[r²SCAN molecular dynamics] α-quartz SiO2(0001) with 9.7 geminal silanols per nm², then modified (OH replaced by F: 6.3 per nm²), recoil ejection of SiF2 from the surface, single 17.77 eV recoil event, entire SiF2 fragment knocked perpendicularly away from the surface, initially held by 2 Si–O bonds with its Si atom 1.28 Å lower than the highest atom, lateral cell area 1.44 nm², 0 K (remark: may be off, as the trajectory didn't conserve energy well): out-of-plane translational kinetic energy of the SiF2 group at time 7.51 fs = 15.06 eV, out-of-plane translational kinetic energy of the SiF2 group at time 16.49 fs = 10.12 eV, out-of-plane translational kinetic energy of the SiF2 group at time 26.23 fs = 5.76 eV, out-of-plane translational kinetic energy of the SiF2 group at time 42.73 fs = 1.42 eV, out-of-plane translational kinetic energy of the SiF2 group at time 84.73 fs = 0.21 eV, out-of-plane translational kinetic energy of the SiF2 group at time 200.23 fs = 0.06 eV